Calculated properties

Q: What does hybrid DFT (HSE06) give for C<sub>O</sub> in corundum (Al<sub>2</sub>O<sub>3</sub>) (charge +1, spin 1/2, about C1 symmetry, nucleus: Al with 5 O at 1.87 to 2.02 Å and 1 C at 1.94 Å, 1.94 Å from the atom with the most spin) (remark: this charge is never the stable one)?
A: The quadrupole coupling constant C<sub>Q</sub>(²⁷Al) is -12.6 MHz, the asymmetry parameter of the electric-field-gradient (EFG) tensor is 0.30, the Voronoi spin population of the atom is 0.000 electrons, the l = 0 projected spin population in the atom's PAW sphere is -0.004 electrons, the N<sub>p</sub>↑ − N<sub>p</sub>↓ in the atom's PAW sphere is -0.005 electrons and the d-orbital spin population in the atom's PAW sphere is 0.002 electrons.

Q: What does DD-PBE0 on HSE06 geometries give for As on Al's site in wurtzite AlN (P63mc) (charge -1, spin 1/2, about Cs symmetry, nucleus: Al with 4 N at 1.87 to 1.88 Å, 3.2 Å from the atom with the most spin, mean of 2 alike) (remark: this charge is never the stable one)?
A: The quadrupole coupling constant C<sub>Q</sub>(²⁷Al) is 2.82 MHz and the Voronoi spin population of the atom is 0.003 electrons.